Computed values

Task: estimate the r2SCAN meta-GGA result for Mo incorporated on the Zn sublattice in ZnO (q = +2, spin state 2S = 2) (remark: its structure depends on the supercell's size).
Answer: off-center displacement of Mo 0.32 Å